Crystal; Case; Functional; Remark; Result
Mo((CH3)3CN)2(N(CH3)2)2 adsorbed on Mo(110) precovered with 9.1 NH per nm²; simulation cell of 1.75 nm² in the surface plane; rev-vdW-DF2; "this method missed its lab check on clean surfaces; it may split as it lands"; surface binding energy of the adsorbate, E_b (negative if bound) -1.04 eV
O at the Σ13 (320)[001] symmetric tilt grain boundary in fcc Cu; one solute atom per 0.69 nm²; GGA-PBEsol; only its sign in r2SCAN was checked against measurements; change in Griffith work of interfacial separation per solute atom (Rice-Wang, negative if embrittling), solute at the energetically preferred site on either fracture surface -1.12 eV
amorphous In-Ga-Zn oxide (In:Ga:Zn = 1:3:2); "Zn atom (bonded to 4 O; 3.90 Å from the defect) at an O vacancy holding one H (charge +1; as H on metal; the missing O was bonded to 1 In and 2 Ga; nearest metals Ga at 1.9 Å, Ga at 1.9 Å, In at 2.7 Å, Zn at 3.4 Å and In at 3.5 Å)"; r²SCAN; "such values missed their lab check; a learned potential made the glass"; "⁶⁷Zn NQCC (C_Q) -20.0 MHz; η_Q 0.29"
a-Si3N4 with 4.3 NH2/nm² and 4.3 NH/nm²; GeCl4 adsorbed, lateral cell area: 1.16 nm²; HSE06-D3(BJ)//r2SCAN+rVV10; "not checked against measurements; includes a surface proton's move; one patch of a glass that a learned potential made; the slab has a lower form"; energy of molecular adsorption, with negative values meaning bound -1.35 eV